According to DFT-PBEsol, Fe3GaN [Pm-3m] (remark: doubtful: a missing or small moment may come from starting with too little spin, or none) has an average DOS within approximately ±0.2 eV of the Fermi level of 1.070 states/eV per atom.